First-principles data

monoclinic Y6ZnTe3Se2 [C2/m] by r2SCAN+rVV10 => electronic DOS at the Fermi energy 0.35 per eV per atom
SrRh6Sb3As [P-6m2] by DFT (r2SCAN) => electronic DOS at the Fermi energy 0.57 per eV per atom